DFT results

We ran PET-OMat-S+D3(BJ) (machine-learned potential) on Na2ThBr3Cl3 in No. 157 and found that its polycrystalline shear modulus in the Voigt-Reuss-Hill approximation is 6.30 GPa, its Young's modulus E in the Hill approximation is 16.12 GPa, its maximum zone-centre phonon frequency ω_max of the modelled cell is 262.9 cm^-1, its energy relative to the composition-weighted average of Na2ThBr6 and Na2ThCl6 in their P-31m forms is 0.339 meV/atom and its isotropic Poisson ratio (VRH) is 0.279.